Crystal & Symmetry & Case & Method & Remark & Result \\
\hline
MnCu$_6$Ga & Amm2 & point defect Au$_{Cu}$ (site 2 of 4), 1 in 24 & DFT-PBEsol & - & density of states N(E) averaged over approximately E$_F$ ± 0.4 eV 0.411 states/eV per atom; total spin moment per cell 0.069 μ_B; maximum site-projected spin moment 3.631 μ_B \\
In$_3$Se$_4$ & R$\bar{3}$m & point defect Zr$_{In}$ (3-fold site), 1 in 12 & DFT (LDA) & - & density of states N(E) averaged over approximately E$_F$ ± 0.4 eV 0.271 states/eV per atom \\
Heusler TaCo$_2$Al & - & point defect Fe$_{Al}$, 1 in 8 & DFT-PBEsol & - & density of states N(E) averaged over approximately E$_F$ ± 0.4 eV 0.666 states/eV per atom; spin polarization ratio near the Fermi energy -12.96 %; total spin moment per cell 18.6 μ_B; maximum site-projected spin moment 2.701 μ_B \\
La$_2$Ir$_4$CuAs$_3$ & P$\bar{4}$m2 & - & DFT-HSE06 & - & density of states N(E) averaged over approximately E$_F$ ± 0.4 eV 0.258 states/eV per atom \\
Hf$_6$CN$_5$ & P2/m & neutral point defect C$_{N}$ (site 3 of 3), 24-atom cell & r²SCAN+rVV10 & - & density of states N(E) averaged over approximately E$_F$ ± 0.4 eV 0.218 states/eV per atom \\
Ba$_{12}$Al$_2$Zn & I4/m & - & DFT-r2SCAN & - & density of states N(E) averaged over approximately E$_F$ ± 0.4 eV 1.033 states/eV per atom; energy relative to the composition-weighted average of Ba$_4$Al and Ba$_4$Zn in their I4/m forms -3.217 meV atom⁻¹ \\
Y$_2$Mo$_2$O$_7$ pyrochlore & - & point defect Lu$_{Y}$, 1 in 8 & DFT-r2SCAN & - & density of states N(E) averaged over approximately E$_F$ ± 0.4 eV 0.225 states/eV per atom; spin polarization ratio near the Fermi energy 99.97 %; total spin moment per cell 16 μ_B; maximum site-projected spin moment 1.172 μ_B \\
TiMoMn$_4$ & F$\bar{4}$3m & neutral point defect V$_{Ti}$, 24-atom cell & SOGGA & - & density of states N(E) averaged over approximately E$_F$ ± 0.4 eV 1.364 states/eV per atom \\
Zr2Pd9Cu & P4/mmm & neutral Cu-on-Pd antisite (site 2 of 4), 24-atom cell & DFT-HSE06 & - & density of states N(E) averaged over approximately E$_F$ ± 0.4 eV 0.298 states/eV per atom \\
AlB$_2$ (aluminum diboride) & P6/mmm & point defect Co$_{Al}$, 1 in 18 & DFT-HSE06 & doubtful & density of states N(E) averaged over approximately E$_F$ ± 0.4 eV 0.085 states/eV per atom; total spin moment per cell 2.283 μ_B \\
Pt7Ni5 & P2/m & neutral Pt vacancy (next to 7 Ni and 5 Pt), 24-atom cell & DFT-PBEsol & doubtful: it relaxed to a cell whose proportions differ from the given one's by over 8% & density of states N(E) averaged over approximately E$_F$ ± 0.4 eV 1.500 states/eV per atom; spin polarization ratio near the Fermi energy -35.47 %; total spin moment per cell 10.09 μ_B; maximum site-projected spin moment 0.754 μ_B \\
Ti$_4$CoAg$_3$ & P4/mmm & - & DFT-PBEsol & doubtful: it relaxed to a cell whose proportions differ from the given one's by over 8% & density of states N(E) averaged over approximately E$_F$ ± 0.4 eV 1.223 states/eV per atom; spin polarization ratio near the Fermi energy 2.09 %; maximum site-projected spin moment 0.247 μ_B \\
Ti$_9$In$_3$O$_2$ & P$\bar{3}$m1 & - & r²SCAN+SOC & - & density of states N(E) averaged over approximately E$_F$ ± 0.4 eV 0.978 states/eV per atom \\
PtNiSn2 & P4mm & - & DFT-PBEsol & - & density of states N(E) averaged over approximately E$_F$ ± 0.4 eV 0.365 states/eV per atom \\
RbO$_8$ & P4/mmm & neutral point defect Rb$_{i}$, 36-atom cell & HSEsol & - & density of states N(E) averaged over approximately E$_F$ ± 0.4 eV 0.307 states/eV per atom \\
Pt$_2$Ni$_3$Cu$_5$ & P$\bar{6}$m2 & point defect Au$_{Pt}$, 25% Au & v2-sregTM & - & density of states N(E) averaged over approximately E$_F$ ± 0.4 eV 0.933 states/eV per atom; maximum site-projected spin moment 0.242 μ_B \\